DFT results

According to r2SCAN, FrCoF₆ (space group #148) (lattice parameters set to FrRhF₆ values) (remark: without LO-TO splitting) has a highest zone-center phonon frequency of 869 cm⁻¹.
At the PET-OMAD-S (machine-learned potential) level, ordered Sn₀.₃Si₀.₇ (space group #119) (remark: without LO-TO splitting) shows a highest zone-center phonon frequency of 466 cm⁻¹.
At the r2SCAN level, Cd4Zn2Se5Te (space group P3m1) (at 1.5 GPa) (remark: without LO-TO splitting) shows a highest zone-center phonon frequency of 230 cm⁻¹.
At the PBEsol level, cubic MgO₂ ((001) plane strained biaxially by -0.5%) (remark: without LO-TO splitting) shows a highest zone-center phonon frequency of 910 cm⁻¹.
At the PBEsol level, Zr₄CdGa (space group #97) (-1% [110] uniaxial strain) (remark: without LO-TO splitting) shows a highest zone-center phonon frequency of 255 cm⁻¹.
According to AM05, Mg₃BN₃ (space group #176) (remark: without LO-TO splitting) has a highest zone-center phonon frequency of 1014 cm⁻¹.
At the PBEsol level, Zr₃NiO (space group #63) ((010) plane strained biaxially by +0.75%) (remark: without LO-TO splitting) shows a highest zone-center phonon frequency of 428 cm⁻¹.
At the EAM (force field) level, PtAg₃ (space group #221) (+3% [111] uniaxial strain) (remark: without LO-TO splitting) shows a highest zone-center phonon frequency of 196 cm⁻¹.